Computed values

- single Mo atom inserted into an organosilicate glass network (SiCOH) with a 2:3 ratio of methyl groups to Si atoms, charge 0, mean over cells' lowest sites: DFT (r2SCAN) (remark: the glass is a bond-switching model) Bader charge of Mo 1.01 e, net spin moment 4 μB
- Mo interstitial in a-Ni<sub>55</sub>W<sub>45</sub>, relaxed from the largest voids, mean over sites: DFT (r2SCAN) (remark: a learned potential made the glass) Bader charge of Mo (at the easiest hop's saddle) 0.32 e, Bader volume of Mo (at the easiest hop's saddle) 14.2 Å³, magnetic moment of Mo (at the easiest hop's saddle) 0.0 μB, distance from Mo to its nearest atom (at the easiest hop's saddle) 2.38 Å